Calculated properties

Task: estimate the r2SCAN result for Cu2CdSiTe2Se2 (113) (Fmm2).
Answer: specific surface energy 0.4 J m-2

Q: What does r²SCAN+U give for SrFe(PO4)F2 (P21/c)?
A: The formation energy is -2.9 eV per atom.

Measurements on Ba2OTe (P4/nmm) find an optical gap of 3.0 eV (approximate value).
Q: What does an optimally tuned hybrid with spin-orbit coupling give for Ba2OTe (P4/nmm)?
A: The calculated band-gap energy is 3.2 eV.

Task: estimate the r2SCAN result for Sc5Ga2Bi (I4/mcm).
Answer: volume per atom 22 Å³/atom

Q: What does r²SCAN0 give for ordered Sr0.8Ca0.2O (I4/m)?
A: The formation energy is -3.0 eV per atom.

Q: What does r²SCAN+rVV10 give for Y3Sb2Te (105) (Immm)?
A: The E_vac − EF is 3.4 eV.

Q: What does r2SCAN give for BeSiP2 (I-42d)?
A: The largest principal value of the r2SCAN BTE lattice thermal conductivity tensor at 300 K is 131.02 W/(m·K).

Task: estimate the r²SCAN+rVV10 result for In3AsS2 (Immm).
Answer: shear modulus G 33 GPa and modulus of elasticity in tension 86 GPa

Task: estimate the Boltzmann equation in r²SCAN+U, with Er's mass set to 88.9 result for ErCrTeO6 (P-31c) (temperature: 300, mass of: Er, mass: 88.9) (remark: without scattering by spins).
Answer: Tr(κph)/3 at T = 300 K from the phonon Boltzmann equation at the r2SCAN+U level, with one atomic species assigned a different mass 13.30 W/(m·K), κL along the highest-κL direction with one element's mass modified (BTE, r²SCAN+U, 300 K) 14.82 W/(m·K), r2SCAN+U BTE phonon thermal conductivity κph in the direction of poorest heat conduction at 300 K, with one element's atomic mass changed 10.25 W/(m·K), r²SCAN+U Boltzmann-transport phonon thermal conductivity anisotropy factor (maximum/minimum) at 300 K with one element's atomic mass altered 1.45, average κL without isotope scattering at 300 K (r2SCAN+U BTE, one element's mass changed) 13.46 W/(m·K) and lattice thermal conductivity along the a axis at 300 K from the Boltzmann transport equation using r²SCAN+U, with the mass of one element altered 14.82 W/(m·K)

Task: estimate the r2SCAN result for Pt2AuZn4 (R-3m).
Answer: shear modulus G 36 GPa and modulus of elasticity in tension 101 GPa

Q: What does AMSET without the carriers' screening of phonons (r²SCAN's bands fitted to HSE06's, with spin-orbit coupling) give for Ga4SnSb2Se (I-42m)?
A: The hole mobility at p = 10¹⁹ cm⁻³ and 600 K (AMSET) is 82 cm2/V·s.

Q: What does HSE06+D3 give for CdAlSbTe (R3m)?
A: The calculated direct gap Eg^dir is 2.01 eV, the calculated band gap including spin-orbit coupling is 1.75 eV, the crystallographic density Dx is 5.30 g/cc and the energy relative to the most stable decomposition products is 17 meV/atom.

Q: What does r²SCANh give for luzonite-type InGa3P4 (P-43m)?
A: The high-frequency dielectric constant is 9.01, the frequency of the lowest-lying optic mode at the zone centre is 89 1/cm and the maximum zone-center phonon frequency with LO-TO splitting is 387 1/cm.

Q: What does r2SCAN give for CdAlON (Pmc21)?
A: The crystallographic density Dx is 5.52 g/cc, the energy relative to the most stable decomposition products is 173 meV/atom and the cohesive energy of the solid is 4.55 eV per atom.

Task: estimate the PBEsol result for the (001) surface of marcasite-type NiSe2 (Pnnm) (no spin).
Answer: E_vac − EF 4.9 eV

Q: What does r²SCAN+rVV10, with independent particles give for Ba3BiO (Pm-3m)?
A: The k (film, λ = 193 nm) is 1.27, the film refractive index at 193 nm is 1.06 and the thickness for OD 3 at 193 nm is 88 nm.

Q: What does r2SCAN give for Ho4PdZn3 (P4/mmm) (remark: 4f moments left out)?
A: The magnetization M is 0.0 μB per atom.

Task: estimate the Boltzmann equation in r²SCAN, with In's mass set to 45 result for Sc3InN2 (P63/mmc) (temperature: 300, mass of: In, mass: 45.0).
Answer: mean phonon Γ/ω at 300 K (r2SCAN BTE, atomic mass of one species altered) 0.73 %, relative coherence contribution to the lattice thermal conductivity at 300 K (BTE, r2SCAN, one element's mass changed) 0.89 %, four-phonon scattering fraction for heat-carrying modes at 300 K from the Boltzmann transport equation with r2SCAN and an altered atomic mass for one element 7.1 % and phonon mean free path at 50% cumulative lattice thermal conductivity at 300 K (BTE, r2SCAN, one element's mass changed) 25.4 nm

Task: estimate the r2SCAN result for defect chalcopyrite HgAl2S4 (remark: without LO-TO splitting).
Answer: ω_max(Γ) 455 1/cm

Task: estimate the r²SCAN, for the best-conducting or the mean polarisation result for Zr5Sn4 (P63/mcm) (remark: above a zero of ε1 at 1.38 eV that is too damped to count).
Answer: lowest plasmon energy for the electric field along the most conductive direction or averaged over directions 16.23 eV

Q: What does r2SCAN give for MgFeCo (Imma)?
A: The formation energy is 0.0 eV per atom.

Task: estimate the a photodiode's simulation (drift-diffusion, with HSE06's gap and AMSET on r²SCAN's bands) result for NaGaSi2O6 (C2/c) (remark: for evenly absorbed light, since the calculation absorbs none).
Answer: PD bandwidth 0.52 GHz and saturation photocurrent density 118.6 A/cm²

Q: What does r2SCAN give for BaMg5Au2 (121) (Immm)?
A: The specific surface energy is 0.7 J m-2.

Q: What does r²SCAN+rVV10 give for SnAsTe3 (R3m)?
A: The crystallographic density Dx is 6.41 g/cc, the energy relative to the most stable decomposition products is 26 meV/atom, the cohesive energy of the solid is 2.90 eV per atom and the electronic density of states at the Fermi level N(EF) is 0.47 per eV per atom.

Q: What does r²SCAN+rVV10 give for AgSn4Se8 (01-12) (R-3m)?
A: The specific surface energy is 0.4 J m-2.

Task: estimate the r2SCAN result for the (100) surface of BaY2S4 (Pnma).
Answer: specific surface energy 0.7 J m-2

Task: estimate the r2SCAN result for SiSe (Cmc21).
Answer: shear modulus G 16 GPa and modulus of elasticity in tension 38 GPa

Q: What does r²SCAN+rVV10 give for NaSbP2Se6 (P21)?
A: The magnetization M is 0.0 μB per atom.

Q: What does TASK give for CsGeTaS5 (P-1)?
A: The TASK-calculated energy separation between the lowest direct gap and the fundamental gap is 0.00 eV.

Q: What does r²SCAN+rVV10 give for In2GeSe (I-42d)?
A: The crystallographic density Dx is 5.42 g/cc, the energy relative to the most stable decomposition products is 15 meV/atom and the cohesive energy of the solid is 3.33 eV per atom.

Task: estimate the r2SCAN result for Fe11Co5 (110) (P4/mmm).
Answer: specific surface energy 2.7 J m-2

Task: estimate the Boltzmann equation in r²SCAN+rVV10 result for SnGeSe2 (Pm) (remark: without scattering by electrons).
Answer: κph anisotropy ratio (max/min, 300 K, r2SCAN-BTE) 1.56, smallest eigenvalue of the κL tensor at 300 K (r2SCAN-BTE) 1.42 W/(m·K) and average lattice thermal conductivity at 300 K (r2SCAN+rVV10) 1.77 W/(m·K)